formula	system	method	remark	mean ICOHP per Cl–Zr bond, added Cl with 2 Zr neighbours [eV]	mean BO(Cl–Zr) by ICOBI, added Cl bonded to 2 Zr
initially clean monoclinic ZrO₂(1̄11) with 1.5 × 10¹⁴ O atoms per cm² replaced, each by 2 Cl atoms	1.33 nm² cell	r2SCAN+rVV10	from a provisional projection	-2.70	0.43